Computed values

rhombohedral Na3Sc3ZrS8 (space group R-3m) was studied in r²SCAN, where its scandium 3d occupation number per atom equals 1.6, its zirconium 4d occupation number per atom equals 2.5, its sulfur 3p occupation number per atom equals 4.9 and its centre of gravity of the occupied S 3p states with respect to the top of the valence band equals -2.02 eV.

Within r²SCAN, Sc2NbRu5B2 (space group P4/mbm) is found to have a scandium 3d occupation number per atom of 1.7, a scandium 3d band centre (filled states only, Fermi level at zero) of -2.08 eV, a niobium 4d occupation number per atom of 4.0, a niobium 4d band centre (filled states only, Fermi level at zero) of -2.81 eV, a ruthenium 4d occupation number per atom of 7.3 and a ruthenium 4d band centre (filled states only, Fermi level at zero) of -2.47 eV.

rhombohedral Zr8C4ON3 (space group R-3m) was studied in r²SCAN, where its nitrogen 2p occupation number per atom equals 4.2 and its nitrogen 2p band centre (filled states only, Fermi level at zero) equals -4.77 eV.

rhombohedral La2Mg15In2 (space group R-3m) was studied in r²SCAN, where its indium 5p occupation number per atom equals 3.3 and its indium 5p band centre (filled states only, Fermi level at zero) equals -2.57 eV.

Within r²SCAN, orthorhombic Ni3Au2Ga8 (space group Cmmm) is found to have a nickel 3d occupation number per atom of 8.9, a nickel 3d band centre (filled states only, Fermi level at zero) of -2.39 eV, a gold 5d occupation number per atom of 9.5, a gold 5d band centre (filled states only, Fermi level at zero) of -5.69 eV, a gallium 4s occupation number per atom of 1.1 and a gallium 4s band centre (filled states only, Fermi level at zero) of -7.13 eV.

Within r2SCAN+U, tetragonal Sr2FeAlO6 (space group P4/mmm) is found to have an iron 3d occupation number per atom of 5.6, an iron 3d band centre (filled states only, Fermi level at zero) of -5.76 eV, an aluminum 3p occupation number per atom of 0.7, an aluminum 3p band centre (filled states only, Fermi level at zero) of -3.83 eV, an oxygen 2p occupation number per atom of 5.1 and an oxygen 2p band centre (filled states only, Fermi level at zero) of -2.31 eV.

MgNiSi2O6 (space group Pbca) was studied in r2SCAN+U, where its nickel 3d occupation number per atom equals 8.2, its centre of gravity of the occupied Ni 3d states with respect to the top of the valence band equals -2.42 eV, its silicon 3p occupation number per atom equals 0.9, its centre of gravity of the occupied Si 3p states with respect to the top of the valence band equals -4.79 eV, its oxygen 2p occupation number per atom equals 5.2 and its centre of gravity of the occupied O 2p states with respect to the top of the valence band equals -3.02 eV.

monoclinic Sc3Mg2Zn2 (space group C2/m) was studied in r²SCAN, where its scandium 3d occupation number per atom equals 2.2, its scandium 3d band centre (filled states only, Fermi level at zero) equals -1.11 eV, its zinc 3d occupation number per atom equals 9.9 and its zinc 3d band centre (filled states only, Fermi level at zero) equals -7.24 eV.

Within r2SCAN+rVV10, C13H9AuCl3N (space group P-1) is found to have a nitrogen 2p occupation number per atom of 3.5, a centre of gravity of the occupied N 2p states with respect to the top of the valence band of -5.69 eV, a hydrogen 1s occupation number per atom of 0.7, a centre of gravity of the occupied H 1s states with respect to the top of the valence band of -5.74 eV, a gold 5d occupation number per atom of 9.0 and a centre of gravity of the occupied Au 5d states with respect to the top of the valence band of -4.33 eV.

Within r²SCAN, hexagonal ErCuSn (space group P6_3/mmc) is found to have an erbium 5d occupation number per atom of 2.2, an erbium 5d band centre (filled states only, Fermi level at zero) of -2.56 eV, a copper 3d occupation number per atom of 9.7, a copper 3d band centre (filled states only, Fermi level at zero) of -3.28 eV, a tin 5s occupation number per atom of 1.3 and a tin 5s band centre (filled states only, Fermi level at zero) of -8.07 eV.

Within r²SCAN, orthorhombic Sc5HfGa6 (space group Immm) is found to have a scandium 3d occupation number per atom of 1.9, a scandium 3d band centre (filled states only, Fermi level at zero) of -2.11 eV, a hafnium 5d occupation number per atom of 3.2, a hafnium 5d band centre (filled states only, Fermi level at zero) of -2.43 eV, a gallium 4s occupation number per atom of 1.2 and a gallium 4s band centre (filled states only, Fermi level at zero) of -6.95 eV.

Within r2SCAN+U+rVV10, Fr2AgMoCl6 (space group Fm-3m) is found to have a silver 4d occupation number per atom of 9.9, a centre of gravity of the occupied Ag 4d states with respect to the top of the valence band of -1.66 eV, a molybdenum 4d occupation number per atom of 4.5, a centre of gravity of the occupied Mo 4d states with respect to the top of the valence band of -2.38 eV, a chlorine 3p occupation number per atom of 5.6 and a centre of gravity of the occupied Cl 3p states with respect to the top of the valence band of -2.08 eV.

Within r2SCAN+rVV10, spinel Lu2CdSe4 is found to have a lutetium 5d occupation number per atom of 1.8, a lutetium 4f occupation number per atom of 14, a centre of gravity of the occupied Lu 4f states with respect to the top of the valence band of -4.23 eV, a cadmium 4d occupation number per atom of 10, a centre of gravity of the occupied Cd 4d states with respect to the top of the valence band of -8.10 eV and a selenium 4p occupation number per atom of 4.8.

Within r²SCAN, tetragonal Ca2Pd4ZnGe3 (space group P-4m2) is found to have a palladium 4d occupation number per atom of 9.4, a palladium 4d band centre (filled states only, Fermi level at zero) of -3.61 eV, a zinc 3d occupation number per atom of 10, a zinc 3d band centre (filled states only, Fermi level at zero) of -7.50 eV, a germanium 4s occupation number per atom of 1.5 and a germanium 4s band centre (filled states only, Fermi level at zero) of -8.92 eV.

Within r2SCAN+rVV10, monoclinic IrPSeS3 (space group C2/m) is found to have an iridium 5d occupation number per atom of 7.6, a centre of gravity of the occupied Ir 5d states with respect to the top of the valence band of -2.68 eV, a phosphorus 3p occupation number per atom of 2.8, a selenium 4p occupation number per atom of 4.2, a centre of gravity of the occupied Se 4p states with respect to the top of the valence band of -3.56 eV and a sulfur 3p occupation number per atom of 4.4.

Gd (space group Fm-3m) was studied in r²SCAN, where its gadolinium 5d occupation number per atom equals 2.1, its gadolinium 5d band centre (filled states only, Fermi level at zero) equals -1.17 eV, its gadolinium 4f occupation number per atom equals 7.0 and its gadolinium 4f band centre (filled states only, Fermi level at zero) equals -5.78 eV.

Within r2SCAN+U+rVV10, tetragonal Cs3Mn2Br7 (space group I4/mmm) is found to have a cesium 5p occupation number per atom of 6.0, a centre of gravity of the occupied Cs 5p states with respect to the top of the valence band of -6.66 eV, a manganese 3d occupation number per atom of 5.2, a centre of gravity of the occupied Mn 3d states with respect to the top of the valence band of -2.98 eV, a bromine 4p occupation number per atom of 5.7 and a centre of gravity of the occupied Br 4p states with respect to the top of the valence band of -1.35 eV.

Within r²SCAN, VFeRh4Zn2 (space group P4/mmm) is found to have a vanadium 3d occupation number per atom of 3.8, a vanadium 3d band centre (filled states only, Fermi level at zero) of -2.93 eV, an iron 3d occupation number per atom of 6.4, an iron 3d band centre (filled states only, Fermi level at zero) of -4.12 eV, a rhodium 4d occupation number per atom of 8.5 and a rhodium 4d band centre (filled states only, Fermi level at zero) of -3.12 eV.

Within r²SCAN, orthorhombic Y3AgAu2Zn2In (space group Amm2) is found to have a zinc 3d occupation number per atom of 10, a zinc 3d band centre (filled states only, Fermi level at zero) of -7.23 eV, an indium 5s occupation number per atom of 1.3, an indium 5s band centre (filled states only, Fermi level at zero) of -5.81 eV, an indium 5p occupation number per atom of 2.7 and an indium 5p band centre (filled states only, Fermi level at zero) of -2.46 eV.

trigonal Ni2Ga2Si (space group P-3m1) was studied in r²SCAN, where its nickel 3d occupation number per atom equals 8.9, its nickel 3d band centre (filled states only, Fermi level at zero) equals -2.96 eV, its gallium 4s occupation number per atom equals 1.0, its gallium 4s band centre (filled states only, Fermi level at zero) equals -7.89 eV, its gallium 4p occupation number per atom equals 2.3 and its gallium 4p band centre (filled states only, Fermi level at zero) equals -4.89 eV.

Within r2SCAN+rVV10, trigonal KHgSbBr6 (space group P312) is found to have an antimony 5p occupation number per atom of 2.1, a bromine 4p occupation number per atom of 5.5 and a centre of gravity of the occupied Br 4p states with respect to the top of the valence band of -1.86 eV.

tetragonal SrPdZnSn2 (space group P4/nmm) was studied in r²SCAN, where its tin 5p occupation number per atom equals 3.3 and its tin 5p band centre (filled states only, Fermi level at zero) equals -2.64 eV.

Within r²SCAN, hexagonal La2Sc (space group P-62m) is found to have a lanthanum 5d occupation number per atom of 2.5, a lanthanum 5d band centre (filled states only, Fermi level at zero) of -1.07 eV, a lanthanum 4f occupation number per atom of 0.1, a lanthanum 4f band centre (filled states only, Fermi level at zero) of -0.60 eV, a scandium 3d occupation number per atom of 1.6 and a scandium 3d band centre (filled states only, Fermi level at zero) of -0.75 eV.

triclinic Mg4Ag2ZnGa2 (space group P-1) was studied in r²SCAN, where its silver 4d occupation number per atom equals 9.9, its silver 4d band centre (filled states only, Fermi level at zero) equals -5.43 eV, its zinc 3d occupation number per atom equals 10, its zinc 3d band centre (filled states only, Fermi level at zero) equals -7.60 eV, its gallium 4s occupation number per atom equals 1.5 and its gallium 4s band centre (filled states only, Fermi level at zero) equals -6.24 eV.